Computed values

When Ti4Hf3C7 (R-3m) is calculated with PBEsol, the DOS near EF (about ±0.4 eV) is 0.167 states/eV per atom, the GH is 181.9 GPa, the Young's modulus E in the Hill approximation is 440.9 GPa, the elastic stiffness constant C11 is 491.5 GPa, the elastic stiffness constant C12 is 130.2 GPa and the elastic stiffness constant C13 is 144.2 GPa.
When Pd substituting for Ir in Y3Ir2AgIn3 (P31m) (1 in 6) is calculated with HSE06, the DOS near EF (about ±0.4 eV) is 0.460 states/eV per atom.